Simulation summary

HSE03 gives a sheet of SnS (tin monosulfide) (in-plane strain: +1.5%, biaxial) a computed band gap of 1.79 eV.
PBEsol gives FeSi-type cobalt monosilicide a lowest optical phonon at the zone centre (negative if imaginary) of 209.6 cm⁻¹.
r2SCAN gives NbO<sub>4</sub>V in I-4m2 (remark: doubtful: it includes the strain energy of another functional's geometry) a formation energy of -2.76 eV/atom.
PBE gives BaSb<sub>2</sub>Si in P3m1 (in the unit cell of EuSiSb<sub>2</sub>) a density of states within about 0.2 eV of the Fermi level of 0.843 states/eV per atom and a mean Fermi velocity of 3.251 10⁵ m/s.
PBE predicts that AgInSTe in P1 has a lattice constant a of 7.536 Å, a lattice constant b of 7.544 Å, a lattice constant c of 8.842 Å, a density of 5.318 g/cm³ and a mean distance to the nearest neighbour of 2.605 Å.
LDA predicts that CaF<sub>6</sub>Na<sub>2</sub>Zn in P4/mmm (remark: doubtful: it includes the strain energy of another functional's geometry) has a formation energy of -2.98 eV/atom.
PBE+D3(BJ) predicts that AlB<sub>5</sub>N<sub>6</sub> in R32 has a lattice constant a of 4.527 Å, a lattice constant c of 19.35 Å, a density of 2.395 g/cm³, a mean distance to the nearest neighbour of 1.486 Å, a shortest distance from Al to its first shell of neighbours of 1.730 Å and a longest distance from Al to its first shell of neighbours of 1.730 Å.
SevenNet-0 (machine-learned potential) predicts that Na<sub>2</sub>NbO<sub>6</sub>Ta in R3 has a volume of 12.4 Å³/atom.
PBE gives CHf<sub>2</sub>Si in P4/mmm a formation energy of -0.38 eV/atom.
PET-OMat-S (machine-learned potential) predicts that NiW in P4/mmm has a formation energy of 0.07 eV/atom.
PBE gives BCo<sub>3</sub>Zr<sub>5</sub> in P6<sub>3</sub>/mcm a formation energy of -0.26 eV/atom.
MACE-MPA-0 (machine-learned potential) predicts that AgCs<sub>2</sub>F<sub>6</sub>Ga in Fm-3m (remark: without LO-TO splitting) has a highest zone-center phonon of 466 cm-1.